First-principles data

Task: estimate the r²SCAN (VASP) result for Si_P at the (111) intrinsic stacking fault in GaP [F-43m] (in the q = -1 charge state).
Answer: silicon Bader net charge at the nearest site to the fault plane -0.1 e, distance from Si on the site closest to the fault plane to its nearest Ga neighbor 2.354 Å, off-center displacement of Si at the site closest to the fault plane 0.00 Å, silicon Bader net charge away from the fault (bulk-like site) -0.1 e, smallest silicon–gallium separation well away from the fault 2.350 Å and off-center displacement of Si far from the fault 0.00 Å

Task: estimate the r²SCAN+rVV10 result for polar orthorhombic (Pca21) Hf0.5Zr0.5O2 with Sn on 6.25% of the cation sites ((001) film at 0% biaxial strain, one quasi-random Hf15Zr15Sn2O64 cell).
Answer: average transverse effective charge Z*$_{T}$ of Sn 4.58 e, average transverse effective charge Z*$_{T}$ of Hf 5.23 e, average transverse effective charge Z*$_{T}$ of Zr 5.32 e and average transverse effective charge Z*$_{T}$ of O -2.62 e